the aqueous cleavage of the Si-O bond of SiF3-OPO(OH)2 (a cluster model of phosphosilicate glass) by HF with H3O⁺, 3 further explicit waters, etchant at 1 mol/L, its parts already together, associative path by ωB97M-V/C-PCM//B3LYP-D4 (remark: this method missed its lab check) => reactant-complex free energy at 25 °C, referenced to the free reactants 9.1 kJ mol⁻¹, relative Gibbs energy of TS1 (Si-F bond forming and H transfer, 25 °C, separated reactants taken as zero) 29.5 kJ mol⁻¹, ΔG of the first intermediate (adduct) vs. separated reactants at 25 °C -8.3 kJ mol⁻¹, ΔG_TS2 relative to the free reactants (Si-O bond forming, T = 25 °C) -8.9 kJ mol⁻¹, ΔG of the second intermediate vs. separated reactants (adduct, 25 °C) -22.4 kJ mol⁻¹, free energy of the third transition state (Si-O bond breaking) with respect to the isolated reactants at 25 °C 2.5 kJ mol⁻¹
dissociative (e,2e) reaction of gas-phase TaFCl4 leading to neutral TaCl4 and the F⁺ ion by ωB97M-V//ωB97X-D3(BJ) (remark: not checked against measurements) => Eth (thermochemical, 0 K) 22.70 eV
Si4O5N2 layer on the (001) surface of silicon, Si atom (bonded to 4 Si at 2.34 to 2.37 Å; 2.6 Å from the defect's centre; 7.5 Å into the Si from the interface) at interstitial H (charge -1; 7.9 Å into the Si from the interface) in a stack by HSE06 ΔSCF (remark: atoms' shifts narrowly missed their lab check; one small model of the interface; the frozen core made Si's shifts 12% too large in test molecules) => Si 2p BE shift vs. the same atom without the defect -0.62 eV
wurtzite Al0.67Sc0.33N with Y on 16.7% of the cation sites, (0001) film at +1% biaxial strain, one quasi-random Al24Sc16Y8N48 cell, single domain by DFT-PBEsol (remark: not checked against measurements) => stiffness tensor element c11 243 GPa, stiffness tensor element c12 147 GPa, stiffness tensor element c13 126 GPa, stiffness tensor element c33 135 GPa, stiffness tensor element c44 101 GPa
O-site F in amorphous Ga-Zn mixed oxide ([Ga]:[Zn] = 1:2), O site originally coordinated by Ga (1.89 Å) and three Zn (1.96, 2.01, 2.02 Å), EF at the CBM, referenced to ½F2 and ½O2 by DD-PBE0 (remark: a learned potential made the glass; not checked against measurements; one site in one model) => formation energy at charge +1 -0.20 eV
gas-phase DEA channel Al(GeH3)Cl2 + e⁻ → AlCl2 + GeH3⁻ by r2SCAN-D4//ωB97X-D3(BJ) (remark: not checked against measurements) => Eth (thermochemical, 0 K) 1.20 eV
hydroxylated bixbyite In2O3(111), with 3.4 bridging OH per nm², band of the skeletal bend at OH bonded to three In (mixed with the skeletal bend at In bonded to six O; one mode per cell) at the reacting site after the step O-H* + HfCl4 → O-HfCl3* + HCl, 1.8 nm² cell by r2SCAN+rVV10 (remark: the product may have lower forms; less sure, as it couples to atoms that were held) => band composition (share of the assigned motion) 29 %
CCHC(CHC)CHC* on Co(0001) by rev-vdW-DF2 => shortest adsorbate-to-substrate C–Co bond distance 1.83 Å, length of the longest C-C bond within the adsorbed species 1.48 Å
gaseous Zr(nPr)4 by PBE0-D3(BJ) => electric dipole moment 0.37 D, E_HOMO -6.66 eV, computed ΔE_HOMO-LUMO 5.85 eV, zero-point vibrational energy 962.0 kJ mol⁻¹, S°(298 K) 643 J/(mol K), harmonic wavenumber of the strongest infrared band 3115 cm-1
reaction RuO(cymene)* → Ru(cymene)* + O* on Ru(0001), cymene: p-cymene by harmonic transition-state theory on r2SCAN+rVV10//rev-vdW-DF2 (remark: the same calculation in rev-vdW-DF2 missed its lab check on barriers) => log10 kf(200 °C) in s⁻¹ 11.2, log10 kf(300 °C) in s⁻¹ 11.5, log10 kf(400 °C) in s⁻¹ 11.7, log10 of the reverse rate coefficient in s⁻¹ per surface site at 300 °C, for unit coverages of the reacting species 6.1
amorphous InGaZnO4 surface with OH at an areal density of 6.9 nm⁻², F atom (no bond to the surface; accepting an H bond from O) of reacted NF3 (split into FNO (with O from the slab, with no bond to the surface), F (on Ga and Zn) and F (on Ga)), areal coverage of 0.86 per square nanometer by PBEsol ΔSCF on r2SCAN+rVV10 geometries (remark: not checked against measurements; one small patch, and a learned potential made the glass; the surface is metastable, as it has a lower form; other products may be lower; less sure, as electrons probably drifted into a level that the hole pulls down) => F 1s binding energy shift relative to F bonded to N in gas-phase NF3 -5.52 eV
Ir3Si4 in Pnma by rev-vdW-DF2 => phonon cutoff frequency ν_max, excluding LO–TO splitting 482 cm-1, phonon zero-point energy 0.046 eV per atom, lattice vibrational entropy at T = 298 K per mol of formula units 184.2 J/(mol K)
electron-impact cracking of Ta(GeH3)Cl4 gas to TaCl4⁺ + GeH3 + 2e⁻ by ωB97M-V//ωB97X-D3(BJ) (remark: not checked against measurements) => Eth (thermochemical, 0 K) 8.95 eV
Sn-doped BaTiO3 perovskite (7 Sn replacing Ti per 8 f.u.), one quasi-random cell, stress-free, space group Pm-3m, pseudocubic axes a ≤ b ≤ c by DFT-PBEsol (remark: the same calculation in PBEsol on the r2SCAN+rVV10 structure missed its lab check; its symmetry isn't settled) => ion-clamped dielectric constant in the a direction 4.97, bb component of the electronic dielectric tensor 4.97, c-axis electronic dielectric constant 4.97
the gas-phase dissociation SeEtF → SeEt + F by PBE0-D3(BJ)//ωB97X-D3(BJ) (remark: not checked against measurements) => bond dissociation energy D_0 3.40 eV
clean NiSi(010) (Pnma setting, b the shortest axis), surface Ni atom (bonded to 4 Si, and to Si of the adsorbate; level with the adsorbate-free surface's top heavy atom) beside reacted SiF2 (split into FSi (on Ni and Si) and F (on Si)), areal coverage of 0.89 per square nanometer by r2SCAN+rVV10 (remark: the thin slab distorts; the surface is metastable, as it has a lower form; other products may be lower) => min. Ni-Si bond distance 2.23 Å, max. Ni-Si bond distance 2.35 Å, bond length between surface Ni and adsorbate Si 2.34 Å
Ta in Im-3m, Si on Ta's site by optB86b-vdW on r2SCAN geometries (remark: not checked against measurements) => solution energy of Si relative to bulk Si -0.38 eV
gaseous PdH2⁻, doublet, anion of: palladium dihydride by ωB97X-D3(BJ) => harmonic vibrational frequency of mode 1 of 4 (ascending order) 663 cm-1, harmonic vibrational frequency of mode 2 of 4 (ascending order) 663 cm-1, harmonic vibrational frequency of mode 3 of 4 (ascending order) 1238 cm-1, harmonic vibrational frequency of mode 4 of 4 (ascending order) 1621 cm-1
aqueous cleavage of the Si-O bond of Si((CH2)3NH2)(OH)2-OSiH3 (a cluster model of a low-k film or a silane's monolayer) by F⁻, with 3 extra explicit water molecules and 1 M etchant, via an associative route by LC-ωPBE-D3(BJ)/SMD//B3LYP-D4 (remark: this method missed its lab check) => Gibbs free energy barrier at 25 °C (largest rise from the reactants or any preceding minimum) 84.8 kJ mol⁻¹, log10(k_Eyring/s⁻¹) per bond at 25 °C with 1 mol/L etchant -2.1
short-circuited WN(0001)/Pca2_1-HfO2(111)/WN(0001) heterostructure with each electrode terminated by its W plane, 6 cation monolayers, NiAs-structured WN epitaxially strained to the film, atomically sharp interfaces, single domain, P measured from cubic fluorite, layers counted from the interface P points away from by r2SCAN+rVV10 (remark: not checked against measurements; the electrode is strained by up to 5.0%) => plane-resolved DOS at E = EF in cation plane no. 1 0.037 per eV per cation, plane-resolved DOS at E = EF in cation plane no. 2 0.0018 per eV per cation, plane-resolved DOS at E = EF in cation plane no. 3 0.00011 per eV per cation, plane-resolved DOS at E = EF in cation plane no. 4 0.00043 per eV per cation, plane-resolved DOS at E = EF in cation plane no. 5 0.0064 per eV per cation, plane-resolved DOS at E = EF in cation plane no. 6 0.14 per eV per cation
amorphous 3:1:2 indium-gallium-zinc oxide, O atom (neighbours Ga at 1.81 Å (which has 4 O), Zn at 1.90 Å (5 O), In at 2.23 Å (6 O); 3.4 Å from the defect) at an O vacancy (charge 0; the missing O was bonded to 2 In and 1 Ga; nearest metals In at 1.7 Å, In at 2.3 Å, Ga at 2.4 Å, Ga at 3.1 Å and Zn at 3.5 Å) by r2SCAN with a full core hole (remark: such values missed their lab check; a learned potential made the glass; it may ionize in a larger cell) => O K-edge XAS onset shift vs. the same atom in the defect-free structure -0.22 eV, O K-edge XAS centroid shift vs. the same atom in the defect-free structure 0.21 eV
InAs in F-43m, in tension along [111], other stresses relaxed by RPBE (remark: the same calculation in r2SCAN missed its lab check) => ideal tensile strength (first maximum of the true stress) 7.35 GPa
dried a-SiO2 with strained, exposed Si atoms and 1.4 free OH groups per nm², surface Si atom (bonded to 3 O, and to O of the adsorbate; 1.5 Å below the adsorbate-free surface's top heavy atom) beside reacted tBuCOOH (split into C5H9O2 (on Si) and H (on O)), areal coverage of 0.69 per square nanometer by r2SCAN on r2SCAN+rVV10 geometries (remark: one small patch, and a learned potential made the glass; the surface is metastable, as it has a lower form; other products may be lower) => ground-state QTAIM charge of Si 3.23 e, Q_Bader of Si (final state, incl. core-hole charge) 3.48 e
hydroxylated anatase TiO2(001) slab with 4.7 terminally bound OH per nm² of surface, O atom (in ClMoO2; bonded to Mo; accepting an H bond from O) of the adsorbed product of the step O-H* + MoO2Cl2 → O-MoO2Cl* + HCl, areal coverage of 0.78 per square nanometer by PBEsol ΔSCF on r2SCAN+rVV10 geometries (remark: not checked against measurements; the real surface's full reconstruction is left out; the product may have lower forms) => O 1s binding energy shift relative to O bonded to Mo in gas-phase MoO2Cl2 -1.45 eV